RPBE predicts that cobalt [P6_3/mmc, #194] (under negative hydrostatic pressure) (remark: past the first instability in PBEsol) has a hydrostatic tensile stress at a mean linear strain of 20% of 26.8 GPa.